rev-vdW-DF2 predicts that Rh(211) with adsorbed CF3 has a closest C(ads)–Rh(surf) contact of 2.02 Å and a largest F-C bond length inside the adsorbate of 1.43 Å.